With HSE06//r2SCAN+rVV10, we obtain for the SrO-terminated (001) surface of tetragonal SrTiO$_{3}$, bare before adsorbing 2.5 HBr per nm² (simulation cell with a 1.21 nm² cross-section parallel to the surface) a vacuum potential energy step change from the unmodified surface, relative to the deep-slab potential of 3.19 eV.